Calculated properties

| Crystal | Space group | Method | Density of states within about 0.2 eV of the Fermi level [states/eV per atom] | Mean Fermi velocity [10⁵ m/s] | Spin polarisation near the Fermi level [%] | Largest spin moment on one atom [μB] |
|---|---|---|---|---|---|---|
| ErS | F-43m | GGA-PBE | 3.744 | 0.463 | -83.24 | 2.323 |